WSTe (R3m), -1% biaxial strain in the (0001) plane
functional: rVV10
lowest optical phonon at the zone centre (negative if imaginary): 19.67 cm⁻¹

Ba3La4O9 (R-3)
functional: DFT (r2SCAN)
lowest optical phonon at the zone centre (negative if imaginary): -185.0 cm⁻¹
mean electronic relative permittivity: 4.010
long-wavelength refractive index (mean over directions): 2.002
birefringence (extraordinary less ordinary index): 0.020

NaRhF6 (R-3)
functional: SevenNet-0 (machine-learned potential)
lowest optical phonon at the zone centre (negative if imaginary): -74.08 cm⁻¹

BaAg$_{2}$TiF$_{8}$ (#10), biaxial ε$_{∥}$ = -0.75%, (100) plane
functional: DFT (PBEsol)
lowest optical phonon at the zone centre (negative if imaginary): 38.84 cm⁻¹
mean electronic relative permittivity: 3.039
long-wavelength refractive index (mean over directions): 1.743

NaScS$_{2}$ (#160)
functional: DFT (PBEsol)
lowest optical phonon at the zone centre (negative if imaginary): 122.8 cm⁻¹
mean electronic relative permittivity: 6.276
mean lattice thermal conductivity at 300 K: 5.510 W/(m K)
lattice thermal conductivity across the c axis at 300 K: 6.989 W/(m K)
lattice thermal conductivity along the c axis at 300 K: 2.552 W/(m K)
mean lattice thermal conductivity at 300 K with a single isotope of each element: 5.528 W/(m K)

Lu$_{2}$AgP$_{2}$O (#12)
functional: DFT (PBEsol)
lowest optical phonon at the zone centre (negative if imaginary): 70.37 cm⁻¹

BaAu$_{2}$SiTe$_{3}$Se (#1), uniaxial [100] strain of +1.6%
functional: hybrid DFT (HSE06)
lowest optical phonon at the zone centre (negative if imaginary): 21.77 cm⁻¹

W$_{2}$VSi$_{2}$Ge (#65)
functional: MACE-MPA-0 (machine-learned potential)
lowest optical phonon at the zone centre (negative if imaginary): -167.0 cm⁻¹

Lu6Pb3O2 (I4/mmm)
functional: MACE-MPA-0 (machine-learned potential)
lowest optical phonon at the zone centre (negative if imaginary): 32.42 cm⁻¹

Ti$_{2}$NbSb (#40)
functional: SevenNet-0 (machine-learned potential)
lowest optical phonon at the zone centre (negative if imaginary): 93.75 cm⁻¹

BaZrF$_{6}$ (barium hexafluorozirconate) (#67), biaxial ε$_{∥}$ = -1.5%, (001) plane
functional: PET-OMat-S (machine-learned potential)
lowest optical phonon at the zone centre (negative if imaginary): 58.27 cm⁻¹

MgZrIrCo (#216), biaxial ε$_{∥}$ = +1.5%, (110) plane
functional: DFT (PBEsol)
lowest optical phonon at the zone centre (negative if imaginary): 159.2 cm⁻¹

Sc$_{2}$GeSb$_{2}$Te$_{7}$ (#164), ε$_{biax}$ = +2% in the (0001) plane, all other strains zero
functional: rVV10
lowest optical phonon at the zone centre (negative if imaginary): -28.59 cm⁻¹

KBiO$_{2}$ (#15), biaxial ε$_{∥}$ = +1%, (010) plane
functional: DFT (PBEsol)
lowest optical phonon at the zone centre (negative if imaginary): 65.59 cm⁻¹
mean electronic relative permittivity: 4.385
long-wavelength refractive index (mean over directions): 2.094

zinc-blende beryllium telluride, shear strain of +1.12% between the [110] and [001] directions
functional: DFT (r2SCAN)
lowest optical phonon at the zone centre (negative if imaginary): 452.2 cm⁻¹
mean lattice thermal conductivity at 300 K: 77.85 W/(m K)
mean lattice thermal conductivity at 300 K with a single isotope of each element: 155.2 W/(m K)

ScAgZnAl (#216)
functional: DFT-LDA
lowest optical phonon at the zone centre (negative if imaginary): 123.8 cm⁻¹